First-principles data

FeCo3BeB (iron cobalt beryllium boride) (C2); r²SCAN; volume 9 Å³ per atom
Fe3GaO6 (iron gallium oxide) (Ima2); r2SCAN+U; energy of formation -1.8 eV per atom
Li2CrNbV2O8 (C2/c); r2SCAN+U; volume 11 Å³ per atom
Ca2AlVO6 (calcium aluminum vanadium oxide) (Cc), ion: H, by: interstitial, directions: 3; a learned potential (on structures that it relaxed and DFT didn't); migration barrier for interstitial H in all three directions, by a learned potential 0.50 eV